Calculated properties

## trigonal yttrium aluminum silicide (YAl2Si2) [P-3m1], (01-13) slab
r2SCAN results
γ_surf: 0.89 J m⁻²

## tetragonal Ti-Co-Al compound Ti2CoAl3 [P4/mmm], (103) slab
r2SCAN results
γ_surf: 1.94 J m⁻²

## BiCuS2 [Pnma], (013) surface
r2SCAN+rVV10 results
γ_surf: 0.48 J m⁻²

## tetragonal copper orthoborate (Cu3(BO3)2) [I-4], (121) slab
r2SCAN+U+rVV10 results
remark: may be polar
γ_surf: 1.06 J m⁻²